Calculated properties

Compound; System; Functional; Remark; Minimum O–Si bond length [Å]; Maximum O–Si bond length [Å]; O–Zr(ads) bond length [Å]
dried amorphous SiO2, with strained, exposed Si and 1.4 free OH per nm²; "surface O atom (bonded to 2 Si, and to Zr of the adsorbate; 0.7 Å below the adsorbate-free surface's top heavy atom) beside intact adsorbed Zr(NMe2)4, coverage 0.69 per nm²"; r²SCAN+rVV10; "one small patch, and a learned potential made the glass; the surface is metastable, as it has a lower form"; 1.69; 1.94; 2.07